Simulation summary

When the aqueous equilibrium [Cu(H3SiO4)(H2O)5]⁺ ⇌ [Cu(H3SiO4)(OH)(H2O)3] + H2O + H⁺ (ligand, in any protonation state: silicate) is calculated with r2SCAN-D4/SMD//B3LYP-D4 with no outer waters and a literature proton hydration energy (remark: the same calculation in ωB97M-V/SMD missed its lab check; the method's mean absolute error on like measurements is 4.0 log units), the negative base-10 logarithm of the acid dissociation constant at 25 °C is 5.3. We ran ωB97M-V/SMD//B3LYP-D4 with 12 explicit outer waters plus a DLPNO-CCSD(T) correction found without them on the solution equilibrium C5H9NO4 ⇄ C5H8NO4⁻ + H⁺ (solvent: water) (ligand, in any protonation state: L-glutamate) (remark: the method's mean absolute error on like measurements is 1.0 log units) and found that its negative base-10 logarithm of the acid dissociation constant at 25 °C is 4.2. When the acid dissociation C3H8NO2S⁺ ⇌ C3H7NO2S + H⁺ in water (ligand, in any protonation state: L-cysteinate) is calculated with LC-ωPBE-D3(BJ)/SMD//B3LYP-D4 with no outer waters and a literature proton hydration energy (remark: the same calculation in ωB97M-V/SMD missed its lab check; the method's mean absolute error on like measurements is 3.8 log units), the negative base-10 logarithm of the acid dissociation constant at 25 °C is 2.3. When the aqueous equilibrium C3H4NS⁺ ⇌ C3H3NS + H⁺ (ligand, in any protonation state: thiazole) is calculated with DLPNO-CCSD(T)/CBS//B3LYP-D4 plus ωB97M-V/SMD solvation with no outer waters and a literature proton hydration energy (remark: the same calculation in ωB97M-V/SMD missed its lab check; the method's mean absolute error on like measurements is 3.2 log units), the negative base-10 logarithm of the acid dissociation constant at 25 °C is -0.5. We ran r2SCAN-D4/SMD//B3LYP-D4 with 12 explicit outer waters on the dissociation of aqueous [Cu(CH2N5)(H2O)] into H⁺ and [Cu(CH2N5)(OH)]⁻ (ligand, in any protonation state: 5-aminotetrazolate) (remark: the same calculation in ωB97M-V/SMD missed its lab check; the method's mean absolute error on like measurements is 2.6 log units) and found that its negative base-10 logarithm of the acid dissociation constant at 25 °C is 5.6. We ran r2SCAN-D4/SMD//B3LYP-D4 with no outer waters and a literature proton hydration energy on the aqueous-phase reaction WO(O2)(OH)2(H2O)2 → WO2(O2)(OH)⁻ + 2 H2O + H⁺ (ligand, in any protonation state: peroxide) (remark: the same calculation in ωB97M-V/SMD missed its lab check; the method's mean absolute error on like measurements is 4.0 log units) and found that its negative base-10 logarithm of the acid dissociation constant at 25 °C is -0.4. We ran ωB97M-V/SMD//B3LYP-D4 with no outer waters and a literature proton hydration energy on the aqueous equilibrium [TaOCl(OH)3(H2O)]⁻ ⇌ [TaOCl(OH)4]²⁻ + H⁺ (remark: this method missed its lab check; the method's mean absolute error on like measurements is 4.1 log units) and found that its negative base-10 logarithm of the acid dissociation constant at 25 °C is 6.3 and its Δ_rG° at 25 °C is 35.9 kJ mol⁻¹. When the aqueous equilibrium [Pb(NH3)(H2O)5]²⁺ ⇌ [Pb(NH3)(OH)(H2O)2]⁺ + 2 H2O + H⁺ is calculated with ωB97M-V/C-PCM//B3LYP-D4 with no outer waters and a literature proton hydration energy (remark: the same calculation in ωB97M-V/SMD missed its lab check), the negative base-10 logarithm of the acid dissociation constant at 25 °C is 3.5. When the deprotonation of [ReO3F(H2O)2] in water to give [ReO3F(OH)]⁻, H2O and H⁺ is calculated with ωB97M-V/C-PCM//B3LYP-D4 with no outer waters and a literature proton hydration energy (remark: the same calculation in ωB97M-V/SMD missed its lab check), the negative base-10 logarithm of the acid dissociation constant at 25 °C is -2.8. When the aqueous equilibrium [Pb(NO3)(H2O)4]⁺ ⇌ [Pb(NO3)(OH)(H2O)2] + H2O + H⁺ (ligand, in any protonation state: nitrate) is calculated with LC-ωPBE-D3(BJ)/SMD//B3LYP-D4 with no outer waters and a literature proton hydration energy (remark: the same calculation in ωB97M-V/SMD missed its lab check; the method's mean absolute error on like measurements is 4.1 log units), the negative base-10 logarithm of the acid dissociation constant at 25 °C is 5.6. When the aqueous equilibrium C6H13NO4 ⇌ C6H12NO4⁻ + H⁺ (ligand, in any protonation state: bicinate) is calculated with DLPNO-CCSD(T)/CBS//B3LYP-D4 plus ωB97M-V/SMD solvation with no outer waters and a literature proton hydration energy (remark: the same calculation in ωB97M-V/SMD missed its lab check; the method's mean absolute error on like measurements is 3.2 log units), the negative base-10 logarithm of the acid dissociation constant at 25 °C is 13.7. We ran LC-ωPBE-D3(BJ)/SMD//B3LYP-D4 with no outer waters and a literature proton hydration energy on the aqueous equilibrium [Pt(OH)3(H2O)3]⁺ ⇌ [Pt(OH)4(H2O)2] + H⁺ (remark: the same calculation in ωB97M-V/SMD missed its lab check; the method's mean absolute error on like measurements is 4.1 log units) and found that its negative base-10 logarithm of the acid dissociation constant at 25 °C is 2.9. We ran ωB97M-V/C-PCM//B3LYP-D4 with no outer waters and a literature proton hydration energy on the formation of neutral [NbO(OH)3(H2O)2] and H⁺ from the [NbO(OH)2(H2O)3]⁺ cation in water (remark: the same calculation in ωB97M-V/SMD missed its lab check) and found that its negative base-10 logarithm of the acid dissociation constant at 25 °C is -4.2. We ran LC-ωPBE-D3(BJ)/SMD//B3LYP-D4 with no outer waters and a literature proton hydration energy on the aqueous equilibrium [Al(C6H5O2)(H2O)4]²⁺ ⇌ [Al(C6H4O2)(H2O)4]⁺ + H⁺ (ligand, in any protonation state: catecholate) (remark: the same calculation in ωB97M-V/SMD missed its lab check; the method's mean absolute error on like measurements is 4.1 log units) and found that its negative base-10 logarithm of the acid dissociation constant at 25 °C is -1.2. When the aqueous equilibrium C6H14NO4⁺ ⇌ C6H13NO4 + H⁺ (ligand, in any protonation state: bicinate) is calculated with ωB97M-V/SMD//B3LYP-D4 with 12 explicit outer waters plus a DLPNO-CCSD(T) correction found without them (remark: the method's mean absolute error on like measurements is 1.0 log units), the negative base-10 logarithm of the acid dissociation constant at 25 °C is -0.1. When the formation of neutral [Sr(HPO4)(H2O)7] and H⁺ from the [Sr(H2PO4)(H2O)7]⁺ cation in water (ligand, in any protonation state: phosphate) is calculated with PBE0-D3(BJ)/SMD//B3LYP-D4 with no outer waters and a literature proton hydration energy (remark: the same calculation in ωB97M-V/SMD missed its lab check; the method's mean absolute error on like measurements is 4.1 log units), the negative base-10 logarithm of the acid dissociation constant at 25 °C is 8.4. We ran ωB97M-V/C-PCM//B3LYP-D4 with no outer waters and a literature proton hydration energy on the aqueous equilibrium [YF(H2O)7]²⁺ ⇌ [YF(OH)(H2O)6]⁺ + H⁺ (remark: the same calculation in ωB97M-V/SMD missed its lab check) and found that its negative base-10 logarithm of the acid dissociation constant at 25 °C is 6.3. When the proton dissociation step [Ga(HO2)(H2O)5]^2+ <=> [Ga(HO2)(OH)(H2O)4]^+ + H^+ in water (ligand, in any protonation state: peroxide) is calculated with PBE0-D3(BJ)/SMD//B3LYP-D4 with no outer waters and a literature proton hydration energy (remark: the same calculation in ωB97M-V/SMD missed its lab check; the method's mean absolute error on like measurements is 4.1 log units), the negative base-10 logarithm of the acid dissociation constant at 25 °C is 0.6. We ran PBE0-D3(BJ)/SMD//B3LYP-D4 with no outer waters and a literature proton hydration energy on [Ga(NH3)3(H2O)3]3+ = [Ga(NH3)3(OH)(H2O)2]2+ + H+ (aqueous) (remark: the same calculation in ωB97M-V/SMD missed its lab check; the method's mean absolute error on like measurements is 4.1 log units) and found that its negative base-10 logarithm of the acid dissociation constant at 25 °C is 0.6. We ran r2SCAN-D4/SMD//B3LYP-D4 with 12 explicit outer waters on the proton dissociation step [MoO(OH)(H2O)4]^2+ <=> [MoO(OH)2(H2O)3]^+ + H^+ in water (remark: the same calculation in ωB97M-V/SMD missed its lab check; the method's mean absolute error on like measurements is 2.6 log units) and found that its negative base-10 logarithm of the acid dissociation constant at 25 °C is -1.9. When the ionization equilibrium [MoO3(C2H4NO2)(H2O)]⁻ ⇌ H⁺ + [MoO3(C2H4NO2)(OH)]²⁻ in water (ligand, in any protonation state: glycinate) is calculated with LC-ωPBE-D3(BJ)/SMD//B3LYP-D4 with no outer waters and a literature proton hydration energy (remark: the same calculation in ωB97M-V/SMD missed its lab check; the method's mean absolute error on like measurements is 4.1 log units), the negative base-10 logarithm of the acid dissociation constant at 25 °C is 13.8. We ran PBE0-D3(BJ)/SMD//B3LYP-D4 with no outer waters and a literature proton hydration energy on the proton dissociation step [Ir(OH)2(H2O)4]^2+ <=> [Ir(OH)3(H2O)3]^+ + H^+ in water (remark: the same calculation in ωB97M-V/SMD missed its lab check; the method's mean absolute error on like measurements is 4.1 log units) and found that its negative base-10 logarithm of the acid dissociation constant at 25 °C is -1.6. We ran ωB97M-V/SMD//B3LYP-D4 with no outer waters and a literature proton hydration energy on the solution equilibrium C2H7NO ⇄ C2H6NO⁻ + H⁺ (solvent: water) (ligand, in any protonation state: ethanolamine) (remark: this method missed its lab check; the method's mean absolute error on like measurements is 3.0 log units) and found that its negative base-10 logarithm of the acid dissociation constant at 25 °C is 23.7 and its Δ_rG° at 25 °C is 135.1 kJ mol⁻¹. We ran r2SCAN-D4/SMD//B3LYP-D4 with no outer waters and a literature proton hydration energy on the aqueous equilibrium [BiCl(H2O)7]²⁺ ⇌ [BiCl(OH)(H2O)4]⁺ + 2 H2O + H⁺ (remark: the same calculation in ωB97M-V/SMD missed its lab check; the method's mean absolute error on like measurements is 4.0 log units) and found that its negative base-10 logarithm of the acid dissociation constant at 25 °C is 0.6. We ran LC-ωPBE-D3(BJ)/SMD//B3LYP-D4 with no outer waters and a literature proton hydration energy on the aqueous equilibrium [SeO(OH)2] ⇌ [SeO2(OH)]⁻ + H⁺ (remark: the same calculation in ωB97M-V/SMD missed its lab check; the method's mean absolute error on like measurements is 4.1 log units) and found that its negative base-10 logarithm of the acid dissociation constant at 25 °C is 6.1. We ran r2SCAN-D4/SMD//B3LYP-D4 with no outer waters and a literature proton hydration energy on the aqueous equilibrium [Cu(NO3)(H2O)5]⁺ ⇌ [Cu(NO3)(OH)(H2O)3] + H2O + H⁺ (ligand, in any protonation state: nitrate) (remark: the same calculation in ωB97M-V/SMD missed its lab check; the method's mean absolute error on like measurements is 4.0 log units) and found that its negative base-10 logarithm of the acid dissociation constant at 25 °C is 4.5. When the ionization equilibrium [TaOF3(OH)(H2O)]⁻ ⇌ H⁺ + [TaOF3(OH)2]²⁻ in water is calculated with DLPNO-CCSD(T)/CBS//B3LYP-D4 plus ωB97M-V/SMD solvation with no outer waters and a literature proton hydration energy (remark: the same calculation in ωB97M-V/SMD missed its lab check; the method's mean absolute error on like measurements is 4.4 log units), the negative base-10 logarithm of the acid dissociation constant at 25 °C is 12.1. We ran r2SCAN-D4/SMD//B3LYP-D4 with no outer waters and a literature proton hydration energy on the formation of neutral [Ca(HO2)(OH)(H2O)5] and H⁺ from the [Ca(HO2)(H2O)6]⁺ cation in water (ligand, in any protonation state: peroxide) (remark: the same calculation in ωB97M-V/SMD missed its lab check; the method's mean absolute error on like measurements is 4.0 log units) and found that its negative base-10 logarithm of the acid dissociation constant at 25 °C is 16.3. We ran r2SCAN-D4/SMD//B3LYP-D4 with 12 explicit outer waters on the proton dissociation step [Ru(C3H4N2)(H2O)5]^2+ <=> [Ru(C3H4N2)(OH)(H2O)4]^+ + H^+ in water (ligand, in any protonation state: imidazole) (remark: the same calculation in ωB97M-V/SMD missed its lab check; the method's mean absolute error on like measurements is 2.6 log units) and found that its negative base-10 logarithm of the acid dissociation constant at 25 °C is 3.9. We ran PBE0-D3(BJ)/SMD//B3LYP-D4 with no outer waters and a literature proton hydration energy on the dissociation of aqueous [Cu(C3H2O4)(H2O)3] into H⁺ and [Cu(C3H2O4)(OH)(H2O)2]⁻ (ligand, in any protonation state: malonate) (remark: the same calculation in ωB97M-V/SMD missed its lab check; the method's mean absolute error on like measurements is 4.1 log units) and found that its negative base-10 logarithm of the acid dissociation constant at 25 °C is 9.9. We ran LC-ωPBE-D3(BJ)/SMD//B3LYP-D4 with no outer waters and a literature proton hydration energy on the aqueous equilibrium [Cr(C3H4N2)(H2O)5]³⁺ ⇌ [Cr(C3H4N2)(OH)(H2O)4]²⁺ + H⁺ (ligand, in any protonation state: imidazole) (remark: the same calculation in ωB97M-V/SMD missed its lab check; the method's mean absolute error on like measurements is 4.1 log units) and found that its negative base-10 logarithm of the acid dissociation constant at 25 °C is -1.6. We ran PBE0-D3(BJ)/SMD//B3LYP-D4 with no outer waters and a literature proton hydration energy on the dissociation of aqueous [WO2Cl(OH)(H2O)2] into H⁺ and [WO2Cl(OH)2(H2O)]⁻ (remark: the same calculation in ωB97M-V/SMD missed its lab check; the method's mean absolute error on like measurements is 4.1 log units) and found that its negative base-10 logarithm of the acid dissociation constant at 25 °C is 0.4.